formula & space group & method & result \\
\hline
Ni2LuO4 & Fd-3m, #227 & r2SCAN+U & log-log slope of magnetic moment versus volume 0.56; modulus of hydrostatic compression 171 GPa \\
YMg2Au2Ga2 & R-3m & r2SCAN meta-GGA & lightness (L*) 70; a* value 0.00; yellowness (b*) -1; CIELAB chroma 2 \\
Mg3IrH5 & C2 & r2SCAN meta-GGA & calculated Eg (direct) 1.50 eV; calculated E_gap with SO coupling 0.17 eV \\
C7H8N2O3S & P-1, #2 & r2SCAN+rVV10 & elastic tensor component C45 -1.7 GPa; elastic tensor component C46 0.6 GPa; elastic tensor component C56 2.8 GPa \\
Sn2AgLa2 & P4/mbm, #127 & r2SCAN meta-GGA & plasma frequency 3.12 eV; rms electron group velocity at EF 4.28 ×10⁵ m/s; ρλ 23.1 ×10⁻¹⁶ Ω m²; minimum plasma frequency 2.71 eV; plasma frequency along the direction where it is highest 3.30 eV; resistivity × MFP along the best axis 21.8 ×10⁻¹⁶ Ω m² \\
Zn3AgRh2 & Cmmm, #65 & r2SCAN meta-GGA & energy width ΔE of the hyperbolic window 0.00 eV; mean interband ε″ (800–2500 nm) 29 \\
RbPb2YCl8 & P2/m & HSE06 hybrid DFT & calculated Eg (direct) 4.38 eV; calculated E_gap with SO coupling 3.82 eV; calculated direct band gap with SOC 3.82 eV \\
TaNaCs2Se4 & Fddd, #70 & r2SCAN+rVV10 & mean Bader basin volume V_Bader of Cs 41.7 Å^3; mean Bader basin volume V_Bader of Na 10.2 Å^3; mean Bader basin volume V_Bader of Ta 16.2 Å^3; mean Bader basin volume V_Bader of Se 46.7 Å^3 \\
RuCo3Zr2 & P63/mmc, #194 & r2SCAN meta-GGA & plasma frequency 2.18 eV; rms electron group velocity at EF 1.79 ×10⁵ m/s; ρλ 20.3 ×10⁻¹⁶ Ω m²; minimum plasma frequency 2.16 eV; plasma frequency along the direction where it is highest 2.21 eV; resistivity × MFP along the best axis 19.9 ×10⁻¹⁶ Ω m² \\
Y8C3OS3 & R-3m, #166 & r2SCAN meta-GGA & ε2^inter(3 eV) 5.4; ε2^inter(5 eV) 5.9 \\
MnMg2Rb3Cl9 & P-3m1, #164 & r2SCAN+U+rVV10 & density of states effective mass for electrons 0.73 mₑ; Nc at 300 K 1.6e+19 cm⁻³; E(next same-spin CB) − E(lowest CB) 0.02 eV; hole effective mass mh* 2.3 mₑ; hole density-of-states effective mass 3.8 mₑ; valence band effective density of states Nv at 300 K 1.9e+20 cm⁻³ \\
Fe2TlS3 & P21/m, #11 & r2SCAN meta-GGA & Fe-projected spin moment magnitude from a calculation with spin-orbit coupling 3.06 μB \\
In3Cu2Sr2 & C2/m, #12 & r2SCAN meta-GGA & plasma frequency 4.33 eV; rms electron group velocity at EF 6.40 ×10⁵ m/s; ρλ 18.9 ×10⁻¹⁶ Ω m²; minimum plasma frequency 3.49 eV; plasma frequency along the direction where it is highest 4.84 eV; resistivity × MFP along the best axis 15.9 ×10⁻¹⁶ Ω m² \\
Zr3Hf2Sc & P-62m, #189 & r2SCAN meta-GGA & R(450 nm) 57 %; R(550 nm) 62 %; R(633 nm) 58 %; R(650 nm) 56 % \\
C12H22Br2MgN10O6 & P-1, #2 & r2SCAN+rVV10 & elastic tensor component C11 17.5 GPa; elastic tensor component C12 14.5 GPa; elastic tensor component C13 5.0 GPa; elastic tensor component C22 46.7 GPa; elastic tensor component C23 11.3 GPa; elastic tensor component C33 45.2 GPa \\
Y6CaS8 & Fm-3m, #225 & r2SCAN meta-GGA & mean interband ε″ (800–2500 nm) 1.9 \\